Computed values

| Compound | Symmetry | Case | Functional | Remark | Result | measured |
|---|---|---|---|---|---|---|
| SnPb2Cl6 | No. 166 | fixed Pb2SnBr6 cell | DFT-LDA | doubtful: a control may not isolate what it is meant to, or may not be quite as described | calculated direct band gap 2.450 eV | - |
| SnSi3O8 | No. 12 | - | r2SCAN meta-GGA | - | min. optical phonon freq. at Γ (imag. as negative) 181.6 cm-1; mean κ_lat (T = 300 K) 18.43 W/(m K); directionally averaged lattice thermal conductivity at 300 K without isotope scattering 18.92 W/(m K) | - |
| Ga2At3 | No. 141 | biaxially strained by +0.75% in the (110) plane | DFT-LDA | - | V/N 35 Å^3/atom | - |
| LiNbO3-type zinc metatitanate | - | uniaxially strained by +0.8% along [1-100] | GGA-PBEsol | - | strain energy 0.438 meV atom⁻¹; uniaxial stress (+ tensile, − compressive) 1.711 GPa | - |
| VCsN2 | No. 227 | - | GGA-PBEsol | - | ΔHf -0.9 eV per atom | - |
| boron nitride | No. 216 | uniaxially strained by -0.5% along [111] | DFT-LDA | - | strain energy 0.591 meV atom⁻¹; uniaxial stress (+ tensile, − compressive) -5.214 GPa | - |
| Ni3PdSi2 | No. 99 | - | GGA-PBEsol | - | second-order elastic constant C33 370.0 GPa; second-order elastic constant C44 62.63 GPa; direction-averaged Drude plasma frequency 3.429 eV; unscreened plasma energy in the basal plane 3.547 eV; Drude plasma energy ħω_p along the c axis 3.181 eV; ⟨ρλ⟩ (orientational average) 25.55 10⁻¹⁶ Ω m² | - |
| Ni5Cr | No. 123 | - | AM05 | - | density of states N(E) averaged over approximately EF ± 0.2 eV 1.591 states/eV per atom; spin polarization P close to the Fermi level -49.66 %; largest atomic spin magnetic moment 0.608 Bohr magnetons | - |
| Sn6SiO8 | No. 216 | - | r²SCAN+rVV10 | doubtful | orientationally averaged effective hole mass (harmonic average) 1.442 m0 | - |
| ZrSc2N2 | No. 71 | - | GGA-PBEsol | - | room-temperature resistivity 20 μΩ-cm | - |
| La2CaGeO | No. 123 | - | GGA-PBEsol | - | ΔHf -1.5 eV per atom | - |
| Rh2NbW5 | No. 115 | - | PET-OMAD-S (machine-learned potential) | - | Hill-averaged shear modulus GH 98.90 GPa; Young's modulus E in the Hill approximation 265.0 GPa; second-order elastic constant C11 507.5 GPa; second-order elastic constant C12 163.5 GPa; second-order elastic constant C13 164.7 GPa; second-order elastic constant C33 482.2 GPa | - |
| hafnium diantimonide | No. 129 | - | r2SCAN meta-GGA | - | product of resistivity and electron mean free path along the c direction 48.26 10⁻¹⁶ Ω m² | - |
| ZrTlCsF6 | No. 149 | - | PET-MAD-S 1.6 (machine-learned potential) | - | ΔHf -3.4 eV per atom | - |
| Li2O | P42/mnm | -3.6% biaxial strain in the (110) plane | r²SCAN+D3(BJ)-ATM | - | calculated band gap 4.1 eV | unstrained Li2O (Fm-3m): band gap 8.0 eV (single crystal) |
| Al3B3As4Sb2 | No. 156 | biaxially strained by +1.5% in the (0001) plane | r2SCAN meta-GGA | - | out-of-plane strain normal to (0001) -0.541 % | - |